Simulation summary

- fluorinated bixbyite In2O3(111), with 10.1 F per nm², surface In atom (bonded to 4 F and 2 O; 1.3 Å below the surface's top heavy atom): r²SCAN ΔSCF on r²SCAN+rVV10 geometries (remark: its lab check passed, but had no case like this; one of several forms of this termination; its calibration, in a metal, may not carry over) binding energy Eb of the indium 3d5/2 level with respect to the vacuum level on a scale anchored to one measured peak 451.68 eV
- bare a-InGaZnO4, surface In atom (bonded to 4 O, and to Cl of the adsorbate; 1.2 Å below the adsorbate-free surface's top heavy atom) beside intact adsorbed HfCl4, coverage 0.86 per nm²: r²SCAN ΔSCF on r²SCAN+rVV10 geometries (remark: its lab check passed, but had no case like this; one small patch, and a learned potential made the glass; its calibration, in a metal, may not carry over) In 3d5/2 BE (vs. E_vac of the adsorbate-free surface, one-point calibration to experiment) 450.68 eV